Na2InBiCl6 (R3) by PET-OMat-S (machine-learned potential) → minimum optical phonon frequency ω_min at the Γ point (imaginary modes negative) 43.86 1/cm
WOs₃ (Pmmn, no. 59) by MACE-MPA-0 (machine-learned potential) → minimum optical phonon frequency ω_min at the Γ point (imaginary modes negative) 99.19 1/cm
GaAl4P2As3 (R3m) by PBEsol → minimum optical phonon frequency ω_min at the Γ point (imaginary modes negative) 48.96 1/cm
LiGaSe₂ (P4̄m2, no. 115) by PBEsol+D3(BJ) → minimum optical phonon frequency ω_min at the Γ point (imaginary modes negative) 67.26 1/cm
Ni3Fe2Co2 (Imm2) by MEAM (force field) → minimum optical phonon frequency ω_min at the Γ point (imaginary modes negative) 45.95 1/cm
Ru₂RhNiAl₄ (P4mm, no. 99) by PBEsol → minimum optical phonon frequency ω_min at the Γ point (imaginary modes negative) 98.56 1/cm
RhCo2Ni8 (C2/m) by PET-OMat-S (machine-learned potential) → minimum optical phonon frequency ω_min at the Γ point (imaginary modes negative) 142.2 1/cm
Mn₅Ga (Cmmm, no. 65) by PBEsol → minimum optical phonon frequency ω_min at the Γ point (imaginary modes negative) 180.5 1/cm